DFT results

Compound, Space group, Theory, Computed band gap [eV]
MgZr4O9, I-4, HSE, 5.58